Computed values

At the DFT-LDA level, Cu7 Pb1 (I4/mmm) (same cell size and shape as Fe7Pb) shows a near-Fermi-level density of states (DOS, window half-width ≈ 0.2 eV) of 0.291 states/eV per atom.

At the rev-vdW-DF2 level, Ag (R-3m) shows a near-Fermi-level density of states (DOS, window half-width ≈ 0.2 eV) of 0.275 states/eV per atom and an avg. Fermi velocity vF of 13.56 10⁵ m/s.

According to r²SCAN, Bi2 S3 (R-3m) (remark: doubtful: the average over energy may be far from the value at the Fermi level itself, and can even change the other way) has a near-Fermi-level density of states (DOS, window half-width ≈ 0.2 eV) of 0.172 states/eV per atom.

According to r²SCAN, Al1 Lu3 Ru2 (P4/mmm) (-2.4% (001) biaxial strain) has a near-Fermi-level density of states (DOS, window half-width ≈ 0.2 eV) of 0.489 states/eV per atom, an E_strained − E_unstrained of 13.82 meV atom⁻¹ and an average of the two in-plane principal stresses (tension taken as positive) of -4.587 GPa.

According to MS1, Fe2 P2 U1 (P4/nmm) ((001) in-plane biaxial strain of +1.5%, no out-of-plane cell relaxation) has a near-Fermi-level density of states (DOS, window half-width ≈ 0.2 eV) of 0.861 states/eV per atom, a spin polarisation of the electronic states near the Fermi level of 50.22 % and a largest local spin magnetic moment μ_spin of 0.345 μ_B.

At the r²SCAN level, Co2 Cu1 Ti3 (P4/mmm) shows a near-Fermi-level density of states (DOS, window half-width ≈ 0.2 eV) of 1.161 states/eV per atom.

According to LAK, B19 MoRh (-1.2% [100] uniaxial strain) has a near-Fermi-level density of states (DOS, window half-width ≈ 0.2 eV) of 0.797 states/eV per atom and an avg. Fermi velocity vF of 5.105 10⁵ m/s.

At the r²SCAN-L level, Re4Fe2PtPd3 (P4mm) shows a near-Fermi-level density of states (DOS, window half-width ≈ 0.2 eV) of 0.915 states/eV per atom, a spin polarisation of the electronic states near the Fermi level of 7.03 % and a largest local spin magnetic moment μ_spin of 2.035 μ_B.

According to r²SCAN, C1 La2 N1 Ni4 Sb2 (C2/m) (+1.5% axial strain along [010] at fixed cross-section) has a near-Fermi-level density of states (DOS, window half-width ≈ 0.2 eV) of 0.686 states/eV per atom, an E_strained − E_unstrained of 2.126 meV atom⁻¹ and a uniaxial tensile stress (negative in compression) of 2.672 GPa.

According to HSE, Nb3InN (Cmcm) has a near-Fermi-level density of states (DOS, window half-width ≈ 0.2 eV) of 0.509 states/eV per atom, a polycrystalline shear modulus in the Voigt-Reuss-Hill approximation of 51.45 GPa, a Hill-averaged Young's modulus of 140.6 GPa, a Hill-averaged Poisson ratio of 0.366, a longitudinal sound speed in the polycrystalline material of 5.333 km/s and a polycrystalline transverse sound velocity of 2.452 km/s.

According to HSE, Co4 Ni1 Si5 (P4/m) has a near-Fermi-level density of states (DOS, window half-width ≈ 0.2 eV) of 0.169 states/eV per atom, a spin polarisation of the electronic states near the Fermi level of -21.38 % and a largest local spin magnetic moment μ_spin of 0.795 μ_B.

According to GGA-PBEsol, Al4 B1 N4 P1 (R3m) has a near-Fermi-level density of states (DOS, window half-width ≈ 0.2 eV) of 0.168 states/eV per atom.